Simulation summary

At the HSE06 ΔSCF on r2SCAN+rVV10 geometries level, a surface Al atom (bonded to 5 O; 0.7 Å below the adsorbate-free surface's top heavy atom) beside reacted SiCl2 (split into Si (on O) and 2 × Cl (on Al)) on Al2O3(0001) (α phase, clean surface) (coverage 0.73 × 10¹⁴ cm⁻²) (remark: its lab check passed, but had no case like this; other products may be lower) shows a binding energy offset of the aluminum 2p3/2 photoemission peak from the substrate's own peak of 0.10 eV.